[PBEsol] Y2AsTe [R-3m] (remark: without LO-TO splitting): highest phonon wavenumber at q = 0 (without LO–TO splitting) = 214 cm-1